Simulation summary

When Br on O's site in monoclinic HfO2 (P21/c) (charge -1, on the O site with 3 Hf at 2.04 to 2.14 Å, atom: Hf with 6 O at 2.12 to 2.32 Å and 1 Br at 2.49 Å, 2.5 Å from the defect) is calculated with HSE06 ΔSCF on r2SCAN geometries (remark: such values missed their lab check, which had only other elements; the frozen core may make Hf's shifts 10 to 20% too large), the core-level Hf 4f binding-energy shift (relative to the perfect crystal) is -2.47 eV.
When Hf on Y's site next to a vacancy of Y in cubic Y2O3 (Ia-3) (charge -2, on the Y site with 6 O at 2.28 Å and the Y site with 6 O at 2.25 to 2.33 Å, atom: Hf with 6 O at 1.99 to 2.26 Å, part of the defect) is calculated with PBEsol ΔSCF on r2SCAN geometries (remark: such values missed their lab check, which had only other elements; the frozen core may make Hf's shifts 10 to 20% too large), the core-level Hf 4f binding-energy shift (relative to Hf on Y's site at charge +1) is -1.03 eV.
We ran r2SCAN ΔSCF on HSE06 geometries on a Hf atom (bonded to 6 O at 1.95 to 2.34 Å; 2.5 Å from the defect's centre; 0.6 Å into the amorphous HfO2 from the SiO2/HfO2 interface nearest the channel's upper face) at an O vacancy (charge +2; 1.6 Å into the amorphous HfO2 from the SiO2/HfO2 interface nearest the channel's upper face) in a stack of HfO2/SiO2 on a (001)-oriented silicon substrate (remark: atoms' shifts narrowly missed their lab check; one small model of the interface; includes a wider rearrangement of the stack; atoms move off their sites; the defect has rebonded away from its first site; a final state kept from drawing electrons into an empty level; the frozen core made Hf's shifts 21% too large in test molecules) and found that its core-level Hf 4f binding-energy shift (relative to the mean line inside the amorphous HfO2 without the defect) is 0.10 eV.
We ran HSE06 ΔSCF on a Hf atom (bonded to 1 H at 1.90 Å and 6 O at 1.98 to 2.50 Å; bonded to the added H; 3.5 Å into the amorphous HfO2 from the interface) at interstitial H (charge -1; 2.9 Å into the amorphous HfO2 from the interface) in a stack of a-HfO2-coated a-SiO2 (remark: atoms' shifts narrowly missed their lab check; one small model of the interface; includes a wider rearrangement of the stack; the frozen core made Hf's shifts 21% too large in test molecules) and found that its core-level Hf 4f binding-energy shift (relative to the same atom without the defect) is -0.48 eV.
When a Hf atom (bonded to 6 O at 2.07 to 2.32 Å; 2.1 Å from the defect's centre; 1.1 Å into the orthorhombic Hf0.5Zr0.5O2 from the interface) at an O vacancy (charge 0; at the interface) in a stack of interface model of orthorhombic Hf0.5Zr0.5O2(100) on a-Al2O3 is calculated with r2SCAN ΔSCF on HSE06 geometries (remark: atoms' shifts narrowly missed their lab check; one small model of the interface; the alloy is an ordered stand-in; the frozen core made Hf's shifts 21% too large in test molecules), the core-level Hf 4f binding-energy shift (relative to the mean line inside the orthorhombic Hf0.5Zr0.5O2 without the defect) is -0.72 eV.
We ran r2SCAN ΔSCF on HSE06 geometries on a Hf atom (bonded to 5 O at 1.98 to 2.48 Å; 1.9 Å from the defect's centre; 0.8 Å into the amorphous SiO2 from the SiO2/Hf0.5Zr0.5O2 interface nearest the channel's lower face) at an O vacancy (charge 0; 0.1 Å into the amorphous SiO2 from the SiO2/Hf0.5Zr0.5O2 interface nearest the channel's lower face) in a stack of Hf0.5Zr0.5O2/SiO2 on Si(001) (remark: atoms' shifts narrowly missed their lab check; one small model of the interface; without the defect, a final state kept from drawing electrons into an empty level; a final state kept from drawing electrons into an empty level; the frozen core made Hf's shifts 21% too large in test molecules) and found that its core-level Hf 4f binding-energy shift (relative to the same atom without the defect) is -1.14 eV.
We ran r2SCAN ΔSCF on the (Hf_Al–Hf_Al) defect complex in alpha-Al2O3 (R-3c) (charge -2, atom: Hf with 6 O at 2.02 to 2.27 Å, part of the defect) (remark: such values missed their lab check, which had only other elements; the frozen core may make Hf's shifts 10 to 20% too large; less sure, as charge may have moved towards the hole) and found that its core-level Hf 4f binding-energy shift (relative to Hf on Al's site at charge +1) is -4.64 eV and its final-state (screening) part of the Hf 4f shift (relative to Hf on Al's site at charge +1) is -0.85 eV.
When a Hf atom (bonded to 6 O at 1.99 to 2.27 Å; 3.4 Å from the defect's centre; 3.5 Å into the monoclinic HfO2(010) from the electrode's outer plane) at La on Hf's site (2.8 Å into the monoclinic HfO2(010) from the electrode's outer plane) in a stack of (010)-oriented monoclinic HfO2 between two (001)-oriented TiN electrodes with O added at an areal density of 3.7 nm⁻² is calculated with PBEsol ΔSCF on r2SCAN geometries (remark: atoms' shifts narrowly missed their lab check; one small model of the interface; the frozen core made Hf's shifts 21% too large in test molecules), the core-level Hf 4f binding-energy shift (relative to the same atom without the defect) is -0.33 eV, the initial-state part of the Hf 4f shift (relative to the same atom without the defect) is -0.37 eV and the final-state (screening) part of the Hf 4f shift (relative to the same atom without the defect) is 0.04 eV.
We ran r2SCAN ΔSCF on HSE06 geometries on a Hf atom (bonded to 5 O at 1.97 to 2.09 Å; 3.8 Å from the defect's centre; 1.5 Å into the orthorhombic Hf0.5Zr0.5O2 from the interface) at an O vacancy with added N (charge +5; 1.0 Å into the amorphous SiO2 from the interface) in a stack of orthorhombic Hf0.5Zr0.5O2(100) on amorphous SiO2 (remark: atoms' shifts narrowly missed their lab check; one small model of the interface; the alloy is an ordered stand-in; includes a wider rearrangement of the stack; atoms move off their sites; the passivant doesn't stay bonded at the defect; the frozen core made Hf's shifts 21% too large in test molecules) and found that its core-level Hf 4f binding-energy shift (relative to the mean line inside the orthorhombic Hf0.5Zr0.5O2 without the defect) is 0.99 eV.
When a Hf atom (bonded to 6 O at 2.01 to 2.60 Å; 2.4 Å from the defect's centre; 0.6 Å into the amorphous HfO2 from the interface) at an O vacancy (charge +2; at the interface) in a stack of a-HfO2-coated a-In2O3 is calculated with PBEsol ΔSCF on HSE06 geometries (remark: atoms' shifts narrowly missed their lab check; one small model of the interface; includes a wider rearrangement of the stack; the frozen core made Hf's shifts 21% too large in test molecules), the core-level Hf 4f binding-energy shift (relative to the same atom without the defect) is 0.40 eV, the initial-state part of the Hf 4f shift (relative to the same atom without the defect) is 0.42 eV and the final-state (screening) part of the Hf 4f shift (relative to the same atom without the defect) is -0.02 eV.
When a Hf atom (bonded to 5 O at 1.95 to 2.31 Å and 1 S at 2.52 Å; 2.3 Å from the defect's centre; 2.2 Å into the amorphous HfO2 from the interface) at an O vacancy (charge 0; 1.1 Å into the amorphous HfO2 from the interface) in a stack of a-HfO2/ML-MoS2 is calculated with PBEsol ΔSCF on HSE06+D3(BJ) geometries (remark: atoms' shifts narrowly missed their lab check; one small model of the interface; includes a wider rearrangement of the stack; atoms move off their sites; the frozen core made Hf's shifts 21% too large in test molecules), the core-level Hf 4f binding-energy shift (relative to the mean line inside the amorphous HfO2 without the defect) is -0.75 eV, the initial-state part of the Hf 4f shift (relative to the mean line inside the amorphous HfO2 without the defect) is -0.60 eV and the final-state (screening) part of the Hf 4f shift (relative to the mean line inside the amorphous HfO2 without the defect) is -0.15 eV.
We ran HSE06 ΔSCF on HSE06+D3(BJ) geometries on a Hf atom (bonded to 6 O at 2.02 to 2.46 Å; 2.1 Å from the defect's centre; 2.0 Å into the amorphous HfO2 from the interface) at an O dangling bond (backed by one Hf) (charge -1; 2.0 Å into the amorphous HfO2 from the interface) in a stack of a-HfO2/ML-WS2 (remark: atoms' shifts narrowly missed their lab check; one small model of the interface; the frozen core made Hf's shifts 21% too large in test molecules) and found that its core-level Hf 4f binding-energy shift (relative to the mean line inside the amorphous HfO2 without the defect) is -0.41 eV.
We ran PBEsol ΔSCF on HSE06 geometries on a Hf atom (bonded to 6 O at 2.03 to 2.22 Å; bonded to the added O; 0.6 Å into the amorphous HfO2 from the interface) at interstitial O (charge -2; 1.1 Å into the amorphous InGaZnO4 from the interface) in a stack of a-HfO2-coated a-InGaZnO4 (remark: atoms' shifts narrowly missed their lab check; one small model of the interface; includes a wider rearrangement of the stack; atoms move off their sites; the frozen core made Hf's shifts 21% too large in test molecules) and found that its core-level Hf 4f binding-energy shift (relative to the same atom without the defect) is -0.92 eV, its initial-state part of the Hf 4f shift (relative to the same atom without the defect) is -0.94 eV and its final-state (screening) part of the Hf 4f shift (relative to the same atom without the defect) is 0.02 eV.
We ran r2SCAN ΔSCF on HSE06 geometries on a Hf atom (bonded to 6 O at 2.04 to 2.21 Å; 4.6 Å from the defect's centre; 0.1 Å into the amorphous InGa3Zn2O8 from the interface) at an O vacancy with added N (charge +5; 0.3 Å into the amorphous InGa3Zn2O8 from the interface) in a stack of a-HfO2-coated a-InGa3Zn2O8 (remark: atoms' shifts narrowly missed their lab check; one small model of the interface; includes a wider rearrangement of the stack; atoms move off their sites; the frozen core made Hf's shifts 21% too large in test molecules; includes this model's interface dipole) and found that its core-level Hf 4f binding-energy shift (relative to the mean line inside the amorphous HfO2 without the defect) is 0.62 eV.
When the (C_O–La_Hf) defect complex in ordered Hf0.5Zr0.5O2 (Pc) (polar orthorhombic phase, Hf and Zr in alternate (001) planes, charge -1, on the O site with 2 Hf at 2.12 to 2.24 Å and 2 Zr at 2.15 to 2.26 Å, atom: Hf with 6 O at 2.02 to 2.26 Å and 1 C at 2.13 Å, 2.1 Å from the defect) is calculated with HSE06 ΔSCF on r2SCAN geometries (remark: such values missed their lab check, which had only other elements; the frozen core may make Hf's shifts 10 to 20% too large), the core-level Hf 4f binding-energy shift (relative to the perfect crystal) is -1.01 eV.
We ran PBEsol ΔSCF on HSE06+D3(BJ) geometries on a Hf atom (bonded to 4 O at 1.94 to 2.16 Å, 1 H at 2.17 Å and 1 Se at 3.26 Å; bonded to the added H; 1.5 Å into the amorphous HfO2 from the interface) at an O vacancy with added H (charge +1; 1.9 Å into the amorphous HfO2 from the interface) in a stack of a-HfO2/ML-WSe2 (remark: atoms' shifts narrowly missed their lab check; one small model of the interface; the frozen core made Hf's shifts 21% too large in test molecules) and found that its core-level Hf 4f binding-energy shift (relative to the same atom without the defect) is 0.27 eV, its initial-state part of the Hf 4f shift (relative to the same atom without the defect) is 0.46 eV and its final-state (screening) part of the Hf 4f shift (relative to the same atom without the defect) is -0.19 eV.
We ran r2SCAN ΔSCF on a Hf atom (bonded to 6 O at 2.04 to 2.50 Å and 1 N at 2.22 Å; bonded to the added N; 3.0 Å into the amorphous HfO2 from the electrode's outer plane) at interstitial N (0.9 Å outside the electrode's outer plane) in a stack of Pt(111)/amorphous HfO2/Pt(111) stack (remark: atoms' shifts narrowly missed their lab check; one small model of the interface; the stack has a lower, rebuilt form; the shift's zero is unsure by a few tenths of an eV; the frozen core made Hf's shifts 21% too large in test molecules) and found that its core-level Hf 4f binding-energy shift (relative to the mean line 3 to 5.5 Å from the metal in the amorphous HfO2 without the defect) is -0.32 eV.
We ran PBEsol ΔSCF on r2SCAN geometries on the (C_N–Hf_Al) defect complex in w-AlN (charge 0, atom: Hf with 1 C at 2.03 Å and 4 N at 2.05 to 2.93 Å, part of the defect) (remark: such values missed their lab check, which had only other elements; the frozen core may make Hf's shifts 10 to 20% too large) and found that its core-level Hf 4f binding-energy shift (relative to Hf on Al's site at charge +1) is -1.27 eV.